compound	system	method	remark	W 4f7/2 BE (vs. E_F, one-point calibration to experiment) [eV]	W 4f7/2 CLS relative to the substrate component [eV]	W 4f7/2 BE shift from the substrate line (initial-state part only) [eV]	W 4f7/2 core-level shift from the substrate line (final-state part only) [eV]
adsorbate-free W(110)	surface W atom (bonded to 10 W, and to Cl and Ti of the adsorbate; 0.1 Å above the adsorbate-free surface's top heavy atom; one of 2 alike) beside the adsorbed product of the step TiCl2* → TiCl* + Cl* (earlier: TiCl4 dissociates at its bond to Cl, then the fragment gives Cl to the face), coverage 0.88 per nm²	r2SCAN ΔSCF on r2SCAN+rVV10 geometries	its lab check passed, but had no case like this; the product may have lower forms	31.30	-0.09	0.03	-0.12